DFT results

r²SCAN predicts that γ-GeSi2N4 has an atomic volume of 8.8 A^3/atom.